First-principles data

nickel monosilicide (NiSi) (Pnma), 0.2 at.% excess Ni
functional: r2SCAN + transition-state theory with r2SCAN vibrations
remark: this method missed its lab check on diffusion in compounds; a lower path may exist
Arrhenius activation energy at 300 °C of the net-transport (not tracer) diffusivity of Ni (along b): 1.24 eV
log10 of the net-transport (not tracer) diffusivity of Ni in cm²/s at 100 °C (along b): -23.3
log10 of the net-transport (not tracer) diffusivity of Ni in cm²/s at 300 °C (along b): -17.4
log10 of the net-transport (not tracer) diffusivity of Ni in cm²/s at 400 °C (along b): -15.8
prefactor of the net-transport (not tracer) diffusivity of Ni (along b): 3e-07 cm²/s
activation volume of the net-transport (not tracer) diffusivity of Ni (along b): 0.76 atomic volumes

Ni₅Al₃ (Cmmm), 0.2 at.% excess Al, with the a axis shorter than b
functional: RPBE + transition-state theory with r2SCAN vibrations
remark: the same calculation in r2SCAN missed its lab check on diffusion in compounds; a lower path may exist
Arrhenius activation energy at 300 °C of the net-transport (not tracer) diffusivity of Ni (along a): 1.98 eV
log10 of the net-transport (not tracer) diffusivity of Ni in cm²/s at 100 °C (along a): -29.2
log10 of the net-transport (not tracer) diffusivity of Ni in cm²/s at 300 °C (along a): -19.9
log10 of the net-transport (not tracer) diffusivity of Ni in cm²/s at 400 °C (along a): -17.3